Calculated properties

The In_Sn defect in SnGeSe₄ in P-3m1 (substituted fraction x = 1/4) was studied in PBE+rVV10L (remark: doubtful), where its density of states within about 0.4 eV of the Fermi level equals 0.372 states/eV per atom.
Within PBE+rVV10L, a (001)-oriented film of magnesium zinc oxide (Mg₂ZnO₃) (slab thickness ca. 9 Å, Miller indices {110} referred to the underlying cubic lattice) is found to have a calculated smallest direct gap of 1.241 eV.
The (110) surface plane of tetragonal SiS₂ (film thickness 10.0 Å) was studied in HSE06@PBE, where its ionization potential equals 7.52 eV.
The (110) surface plane of Sc₂CN in P4/mmm (film thickness 6.9 Å) was studied in DFT-r2SCAN, where its work function equals 4.22 eV.
Si₂GeN₄ in P2₁/m was studied in PBE+D3, where its calculated smallest direct gap equals 3.493 eV.
Within SCAN, the (001) surface plane of face-centered cubic Li (film thickness 10.8 Å) is found to have a density of states within about 0.2 eV of the Fermi level of 0.465 states/eV per atom.
The (100) surface plane of In₅As₂Sb₃ in I-4m2 (film thickness 4.6 Å) was studied in LAK, where its electron affinity equals 3.81 eV.
Al4PAs3 in Pm was studied in DFT-r2SCAN, where its bulk modulus equals 79 GPa.
Within DFT-PBE, the (100) surface plane of tin oxide (SnO₂) in I-4 (film thickness 10.0 Å) is found to have a mean distance to the nearest neighbour of 1.966 Å, a distance between the film's outermost nuclei of 5.587 Å and a shortest distance between two atoms of 1.935 Å.
Within PBE+D3(BJ), an atomically thin sheet of Hf₂Te₃S₃ in Pm (1 ML) is found to have a formation energy of -0.88 eV per atom.
Within DFT (LDA), MoSiC₂ in P6₃mc is found to have a volume of 11.3 Å³ per atom.
Within DFT-PBEsol, a neutral Ta-on-Nb antisite (site 2 of 2) in TaNb3N4 in C2 (32-atom cell) is found to have a density of states within about 0.4 eV of the Fermi level of 0.104 states/eV per atom.
Within DFT-PBEsol, the (110) surface of NaBi in P4/mmm (7.2 Å film) is found to have a mean distance to the nearest neighbour of 3.361 Å, a distance between the film's outermost nuclei of 5.496 Å and a shortest distance between two atoms of 3.319 Å.
iridium palladium germanide (IrPdGe) in P4/nmm was studied in SevenNet-l3i5 (machine-learned potential), where its lowest optical phonon at the zone centre (negative if imaginary) equals 54.32 cm⁻¹.
The Hf_Nb defect in NbW₂CN₂ in P3m1 (substituted fraction x = 1/4) was studied in DFT-PBE, where its lattice constant a equals 2.934 Å, its lattice constant c equals 8.644 Å, its mean distance from the doped site to its 6 nearest neighbours equals 2.305 Å and its change in volume per atom equals 0.837 %.
Within DFT-PBEsol, the (001) surface of IrO2 in P42/mnm (6.3 Å film) is found to have a mean distance to the nearest neighbour of 1.909 Å, a distance between the film's outermost nuclei of 4.822 Å and a shortest distance between two atoms of 1.885 Å.
The F_O defect (site 2 of 3) in barium strontium hafnium oxide (BaSrHf₂O₆) in Imm2 (4.17% F substitution) was studied in DFT-r2SCAN, where its lattice constant a equals 5.857 Å, its lattice constant b equals 8.290 Å, its lattice constant c equals 5.858 Å, its mean distance from the doped site to its 2 nearest neighbours equals 2.211 Å and its change in volume per atom equals 0.512 %.
Within DFT-PBEsol, a neutral As vacancy in rock-salt LaAs in Fm-3m (54-atom cell, As-rich) is found to have a formation energy of 2.94 eV.
tantalum molybdenum carbide (TaMoC₂) in P-6m2 was studied in vdW-DF-C09, where its density of states within about 0.4 eV of the Fermi level equals 0.488 states/eV per atom.
Within DFT-PBE, calcium magnesium telluride (CaMg₅Te₆) in Cm is found to have a calculated widest gap near the Fermi level of 2.416 eV and a calculated gap between filled and empty levels of 2.416 eV.
A neutral Zr vacancy (site 1 of 2) in HfZr2TiO8 in Pm (24-atom cell) was studied in DFT-PBE, where its mean outward shift of the defect site's first shell of neighbours equals 0.144 Å and its largest shift of a host atom equals 0.386 Å.
The (111) surface plane of beta-Co (film thickness 6.0 Å) was studied in PW91, where its density of states within about 0.2 eV of the Fermi level equals 1.252 states/eV per atom, its spin polarisation near the Fermi level equals -76.91 % and its largest spin moment on one atom equals 1.770 μB.
Within AM05, a neutral Mg vacancy in antifluorite Mg2Ge in Fm-3m (24-atom cell, Mg-rich) (remark: doubtful: it includes the strain energy of another functional's geometry) is found to have a formation energy of 1.69 eV.
Within mBJ, the neutral Fᵢ defect in Mg₂TiGeO₆ in R3 (cell size N_atoms = 40) is found to have a net spin moment of the cell of 1 μB and a largest spin moment on one atom of 0.211 μB.